{"formula": "BaPd5Au7", "sg": "Imm2", "xc": "vdW-DF3-opt1", "density of states within about 0.4 eV of the Fermi energy [states/eV per atom]": 0.509}